{"compound": "monolayer MoS2, after adsorbing 2.9 F per nm²", "system": "1.40 nm² cell", "method": "r2SCAN+rVV10", "remark": "a rebuilt layer, which a real surface needn't reach; its electronic state is in doubt", "change in vacuum level on surface modification, aligned to the potential in the slab interior [eV]": 0.17}
{"compound": "rearranged variant of OH/a-InGaZnO₄ after 5.2 F-for-OH substitutions per nm²", "system": "A = 1.16 nm² per surface cell", "method": "RPBE//r2SCAN+rVV10", "remark": "one patch of a glass that a learned potential made", "change in vacuum level on surface modification, aligned to the potential in the slab interior [eV]": 1.36}
{"compound": "m-HfO₂(1̄11), clean before modification, with 0.8 O nm⁻² converted to 2 Br each", "system": "A = 1.31 nm² per surface cell", "method": "r2SCAN+rVV10", "change in vacuum level on surface modification, aligned to the potential in the slab interior [eV]": 0.41}
{"compound": "hydroxylated h-La₂O₃(0001) (rearranged, surface OH) after OH → Br substitution at 10.0 nm⁻²", "system": "A = 1.20 nm² per surface cell", "method": "HSE06//r2SCAN+rVV10", "remark": "a rebuilt layer, which a real surface needn't reach", "change in vacuum level on surface modification, aligned to the potential in the slab interior [eV]": 2.32}
{"compound": "rearranged form of amorphous Si3N4 with F and NH, after replacing 3.4 N per nm² by 3 F each", "system": "A = 1.16 nm² per surface cell", "method": "r2SCAN+rVV10", "remark": "a rebuilt layer, which a real surface needn't reach; one patch of a glass that a learned potential made", "change in vacuum level on surface modification, aligned to the potential in the slab interior [eV]": 0.72}
{"compound": "hydroxylated rutile SnO2(110), with 4.7 terminal OH and 4.7 bridging OH per nm², after adsorbing 6.2 HCl per nm²", "system": "A = 1.29 nm² per surface cell", "method": "RPBE//r2SCAN+rVV10", "remark": "sensitive to the slab's thickness", "change in vacuum level on surface modification, aligned to the potential in the slab interior [eV]": 1.14}
{"compound": "initially bare wurtzite ZnO(10-10), after adsorbing 6.0 HCl per nm²", "system": "1.34 nm² cell", "method": "RPBE//r2SCAN+rVV10", "change in vacuum level on surface modification, aligned to the potential in the slab interior [eV]": 1.44}
{"compound": "fluorinated bixbyite In2O3(111), with 3.4 bridging F per nm², after replacing 0.6 O per nm² by 2 F each", "system": "1.78 nm² cell", "method": "RPBE//r2SCAN+rVV10", "change in vacuum level on surface modification, aligned to the potential in the slab interior [eV]": 0.02}
{"compound": "GaN(0001) with 75% of the surface Ga atoms terminated by NH₂ and 25% by NH₃, after replacement of 1.0 NH₂/nm² with F", "system": "A = 1.05 nm² per surface cell", "method": "r2SCAN+rVV10", "remark": "the polar slab has an unscreened field", "change in vacuum level on surface modification, aligned to the potential in the slab interior [eV]": 0.20}
{"compound": "initially clean Ge(100)-p(2×2) with buckled dimers after adsorption of 9.4 Br atoms per nm²", "system": "A = 1.28 nm² per surface cell", "method": "HSE06//r2SCAN+rVV10", "remark": "a rebuilt layer, which a real surface needn't reach; r2SCAN+rVV10 missed its lab check on level shifts", "change in vacuum level on surface modification, aligned to the potential in the slab interior [eV]": 1.31}
{"compound": "rutile-type TiO₂(110) slab with 7.8 HBr per nm² adsorbed on its originally bare surface", "system": "A = 1.15 nm² per surface cell", "method": "HSE06//r2SCAN+rVV10", "remark": "sensitive to the slab's thickness", "change in vacuum level on surface modification, aligned to the potential in the slab interior [eV]": 1.25}
{"compound": "Si(111) bearing one H per top Si atom, following adsorption of 1.7 HF per nm²", "system": "A = 1.15 nm² per surface cell", "method": "RPBE//r2SCAN+rVV10", "remark": "a rebuilt layer, which a real surface needn't reach; r2SCAN+rVV10 missed its lab check on level shifts", "change in vacuum level on surface modification, aligned to the potential in the slab interior [eV]": 0.25}
{"compound": "Si₀.₅Ge₀.₅(100)-(2×1), one Cl on each dimer atom, with 6.5 Cl nm⁻² subsequently substituted by F", "system": "A = 1.23 nm² per surface cell", "method": "rev-vdW-DF2//r2SCAN+rVV10", "remark": "a rebuilt layer, which a real surface needn't reach; one random arrangement of the alloy; r2SCAN+rVV10 missed its lab check on level shifts", "change in vacuum level on surface modification, aligned to the potential in the slab interior [eV]": -0.49}
{"compound": "rearranged form of fluorinated β-Ga2O3(010), with terminal F and bridging F, after replacing 4.4 O per nm² by 2 F each", "system": "A = 1.37 nm² per surface cell", "method": "r2SCAN+rVV10", "remark": "a rebuilt layer, which a real surface needn't reach", "change in vacuum level on surface modification, aligned to the potential in the slab interior [eV]": 0.21}
{"compound": "rearranged fluorinated m-ZrO₂(1̄11) with surface F, after 1.5 O/nm² are each replaced by 2 F", "system": "A = 1.33 nm² per surface cell", "method": "RPBE//r2SCAN+rVV10", "remark": "a rebuilt layer, which a real surface needn't reach", "change in vacuum level on surface modification, aligned to the potential in the slab interior [eV]": -0.44}
{"compound": "4H-SiC(0001), with one H on each top Si atom, after adsorbing 6.1 HF per nm²", "system": "0.98 nm² cell", "method": "RPBE//r2SCAN+rVV10", "remark": "a rebuilt layer, which a real surface needn't reach; on the hexagonally stacked one of this polytype's two terraces; r2SCAN+rVV10 missed its lab check on level shifts", "change in vacuum level on surface modification, aligned to the potential in the slab interior [eV]": 0.68}